compound & system & functional & remark & result \\
\hline
V_S–F pair near the amorphous SiO2/1L MoS2 heterointerface & 1.5 Å into the monolayer MoS2 from interface 1 & TASK & one site in one model; one charge is only metastable; the same calculation in HSE06 missed its lab check & E(0/-1) − Ev, 1L-MoS2 1.78 eV \\
V_O–N pair near the amorphous HfO2/1L MoS2 heterointerface & 1.1 Å into the amorphous HfO2 from interface 1 & TASK & one site in one model; a metastable level in HSE06; the same calculation in HSE06 missed its lab check & E(+2/+1) − Ev, 1L-MoS2 0.26 eV \\